Relaxed structures from a DFT study of Hf on Si's site in GeSi3 (P-4m2)

They can include metastable forms and reference structures, such as a clean host or a free molecule. Learned potentials proposed many of the starting structures, and made any amorphous part.

A periodic cell (Ge12HfSi35, charge -4, net moment 2 μB), relaxed in DD-RSH-CAM:
48
Lattice="-3.8855 -7.7711 -5.4926 3.8855 -7.7711 5.4926 -7.7711 3.8855 5.4926" pbc="T T T"
Ge -3.829 -7.57 -5.331
Hf -2.897 -5.813 -3.381
Si -5.614 -5.879 -2.864
Si -2.004 -9.785 -2.734
Si -2.171 -7.783 -1.58
Si -2.113 -3.855 -1.566
Si -5.862 -3.98 -1.471
Si -1.862 -11.69 -1.364
Si -5.915 -7.736 -1.429
Ge -0.158 -7.805 -0.062
Ge -7.821 -3.912 -0.1
Ge -0.127 -3.82 -0.053
Ge -3.974 -7.82 0.007
Ge -3.941 -3.853 -0.013
Ge 0.058 -11.858 0.163
Si -7.965 -1.912 1.206
Si -3.911 -5.825 1.35
Si -0.014 -5.819 1.324
Si -0.027 -9.758 1.361
Si -3.94 -9.748 1.427
Si -7.852 -5.814 1.375
Si -3.971 -1.923 1.42
Si -0.054 -1.881 1.373
Si -1.954 -9.763 2.736
Si 1.917 -9.638 2.736
Si -5.866 -5.805 2.674
Si -1.944 -5.82 2.692
Si -6.019 -1.907 2.691
Si -1.992 -1.919 2.74
Si -5.888 -9.73 2.76
Si 1.888 -5.831 2.763
Si -8.52 -1.94 3.553
Si -5.934 -11.714 4.048
Si -1.923 -7.772 4.007
Si -5.925 -7.723 4.035
Si -5.936 -3.871 4.025
Si -5.923 0.032 4.044
Si 2.037 -7.739 4.12
Si -1.969 -3.879 4.056
Ge 0.022 -7.785 5.446
Ge -3.907 -7.716 5.353
Ge -3.955 -3.894 5.45
Ge 0.008 -3.908 5.477
Ge -3.97 -0.005 5.478
Si 0.084 -5.865 6.881
Si -3.91 -5.845 6.856
Si -3.951 -1.952 6.885
Si -1.917 -5.837 8.155

A periodic cell (Ge12HfSi35, charge -4), relaxed in DD-RSH-CAM with forces of up to 0.12 eV/Å left:
48
Lattice="-3.8855 -7.7711 -5.4926 3.8855 -7.7711 5.4926 -7.7711 3.8855 5.4926" pbc="T T T"
Hf -2.881 -5.868 -3.415
Si -5.603 -5.888 -2.845
Si -2.004 -9.753 -2.719
Si -2.147 -3.876 -1.609
Si -2.175 -7.766 -1.542
Si -5.849 -3.981 -1.457
Si -1.878 -11.678 -1.356
Si -5.918 -7.753 -1.409
Ge -7.816 -3.884 -0.091
Ge -0.162 -3.786 -0.091
Ge -3.973 -7.832 0.047
Ge -0.143 -7.765 -0.043
Ge -3.941 -3.888 0.001
Ge 0.078 -15.354 0.115
Ge 0.019 -11.856 0.211
Si -7.929 -1.867 1.201
Si -0.026 -9.743 1.348
Si -0.024 -5.761 1.32
Si -3.949 -9.769 1.446
Si -7.853 -5.786 1.387
Si -3.935 -5.83 1.387
Si -3.951 -1.963 1.405
Si -0.048 -1.867 1.383
Si -1.95 -9.775 2.735
Si -5.881 -5.829 2.7
Si -1.946 -5.815 2.686
Si -5.995 -1.924 2.684
Si -1.981 -1.931 2.743
Si -5.891 -9.749 2.756
Si 1.883 -5.819 2.758
Si -8.499 -1.969 3.523
Si -5.908 -11.723 4.034
Si -1.917 -7.771 3.992
Si -5.927 -3.885 4.026
Si -5.934 0.023 4.038
Si -5.964 -7.754 4.05
Si 2.036 -7.748 4.104
Si -1.973 -3.887 4.052
Ge -3.907 -7.692 5.327
Ge 0.025 -7.791 5.449
Ge -3.954 -3.871 5.448
Ge -0.009 -3.908 5.476
Ge -3.984 0.019 5.487
Si -3.905 -5.818 6.84
Si 0.1 -5.861 6.88
Si -3.952 -1.941 6.883
Si -1.911 -5.846 8.15
Si -5.845 -5.767 8.207

A periodic cell (Ge12HfSi35, charge -3, net moment 1 μB), relaxed in DD-RSH-CAM:
48
Lattice="-3.8855 -7.7711 -5.4926 3.8855 -7.7711 5.4926 -7.7711 3.8855 5.4926" pbc="T T T"
Hf -2.924 -5.832 -3.376
Si -5.639 -5.889 -2.856
Si -2.005 -9.763 -2.729
Si -2.1 -3.836 -1.568
Si -2.148 -7.79 -1.531
Si -5.86 -3.981 -1.464
Si -1.872 -11.68 -1.363
Si -5.92 -7.748 -1.416
Ge -7.823 -3.903 -0.101
Ge -0.135 -3.794 -0.054
Ge -3.978 -7.827 0.022
Ge -0.139 -7.797 -0.035
Ge -3.941 -3.877 -0.019
Ge 0.077 -15.33 0.12
Ge 0.039 -11.868 0.168
Si -7.936 -1.895 1.2
Si -0.013 -5.793 1.322
Si -3.942 -9.757 1.432
Si -0.032 -9.77 1.36
Si -7.853 -5.804 1.377
Si -3.912 -5.831 1.362
Si -3.962 -1.95 1.405
Si -0.058 -1.847 1.385
Si -1.959 -9.768 2.741
Si 1.918 -9.633 2.719
Si -5.871 -5.816 2.677
Si -1.941 -5.82 2.691
Si -6.01 -1.923 2.698
Si -1.996 -1.923 2.743
Si -5.891 -9.734 2.753
Si 1.889 -5.823 2.755
Si -8.509 -1.947 3.535
Si -5.915 -11.718 4.029
Si -1.921 -7.774 4.01
Si -5.94 -7.736 4.037
Si -5.932 -3.887 4.033
Si -5.927 0.031 4.046
Si 2.039 -7.736 4.116
Si -1.97 -3.884 4.055
Ge -3.914 -7.707 5.341
Ge 0.027 -7.793 5.445
Ge -3.952 -3.884 5.447
Ge 0 -3.908 5.471
Ge -3.976 0 5.48
Si -3.91 -5.833 6.848
Si 0.081 -5.864 6.869
Si -3.952 -1.951 6.882
Si -1.916 -5.844 8.147
